Within ωB97M-V//r²SCAN+rVV10 with a CCSD(T) cluster correction, the reaction O-H* + AlMe2Cl → O-AlMeCl* + CH4 (first ligand exchange) on silanol-terminated SiO2(101) in the α-cristobalite structure, αOH = 4.9 OH/nm² (single silanols only) (cell cross-section 1.63 nm² parallel to the surface) (remark: not checked against measurements) is found to have an adsorption energy before reaction (negative if bound) of -1.42 eV, a reaction energy from separated reactants to separated products of -2.85 eV, a reaction energy ΔE, separated reactants → adsorbed products (before desorption) of -3.02 eV and a desorption energy E_des (gaseous product) of 0.17 eV.
Within HSE06-D3(BJ)//r²SCAN+rVV10, the reaction Si3H8(g) + H* → Si2H5* + SiH4(g) (exchange with a surface group; the molecule's Si atom gives one of its own H atoms to the leaving group, and takes the surface's) at a surface Si atom on H-covered Si(110) (1.25 nm² cell) (remark: not checked against measurements) is found to have an adsorption energy before reaction (negative if bound) of -0.49 eV, a reaction energy from separated reactants to separated products of -0.36 eV, a reaction energy ΔE, separated reactants → adsorbed products (before desorption) of -0.59 eV and a desorption energy E_des (gaseous product) of 0.23 eV.
The reaction SiH3CH3(g) → SiH2CH3* + H* (dissociative adsorption; SiH2CH3 goes to the Ge atom and H to the Si atom) at the two atoms of one dimer (bare Si and bare Ge) on H-terminated Si(001)-(2×1) except at the reaction site (cell cross-section 2.36 nm² parallel to the surface) was studied in ωB97M-V//r²SCAN+rVV10 with a CCSD(T) cluster correction (remark: not checked against measurements), where its adsorption energy before reaction (negative if bound) equals -0.52 eV and its E_rxn (product vs. separated reactants) equals -2.28 eV.